Computed values

At the DFT (r2SCAN) level, the (10-10) surface of SrCu4As2 (R-3m) (4.9 Å film) shows a density of states within about 0.2 eV of the Fermi level of 0.575 states/eV per atom.
According to HSE06@PBE, a (11-20)-oriented surface of rhombohedral AlGaO<sub>3</sub> (R3c) (d<sub>slab</sub> = 9.8 Å) has an electron affinity of 4.44 eV.
According to HSE06@PBE, trigonal magnesium phosphide (P-3m1) has a calculated band gap of 1.87 eV. When Mg3P2 (Ia-3) is measured, the band gap is 1.6 eV (approximate value).
According to rev-vdW-DF2, Ta at the Nb position in trigonal WNbCN (P3m1) (with 11.1% tantalum) has a density of states within about 0.4 eV of the Fermi level of 0.250 states/eV per atom.
According to hybrid DFT (HSE06), trigonal MoWSe<sub>2</sub>Te<sub>2</sub> (P3m1) (remark: doubtful: the step to a band edge, which was taken from another method's bands, may not hold here) has a calculated widest gap near the Fermi level of 1.160 eV and a calculated gap between filled and empty levels of 1.160 eV.
According to PET-MAD-S 1.6 (machine-learned potential), neutral Ti on the Ta site in orthorhombic Ti<sub>3</sub>TaSi<sub>4</sub> (Pmmm) (32-atom host supercell, chemical potentials taken from the elemental phases) has a formation energy of -0.66 eV.
According to PET-OMat-S (machine-learned potential), In2GaSb3 (P3m1) has a volume of 34.4 Å³/atom.
According to PET-OMAD-S+D3(BJ) (machine-learned potential), a sheet of monoclinic Bi<sub>3</sub>SbTe<sub>6</sub> (Cm) (1-layer) has a formation energy of -0.05 eV/atom.
At the DFT (PBEsol) level, Si4GeSn3 (R3m) shows a formation energy of 0.14 eV/atom.
At the DFT (PBE) level, the (10-10) surface of wurtzite ZnO (P63mc) (5.6 Å film) shows a calculated band gap of 1.60 eV. In the lab, bulk ZnO (P63mc) shows a band gap of 3.37 eV (300 K).
According to DFT (r2SCAN), a (010)-oriented surface of orthorhombic Al<sub>2</sub>PtTa (Pmc2<sub>1</sub>) (d<sub>slab</sub> = 11.3 Å) has a work function of 4.06 eV.
At the HSE06@PBE level, NaNbS2 (P63/mmc) shows a calculated band gap of 0.99 eV.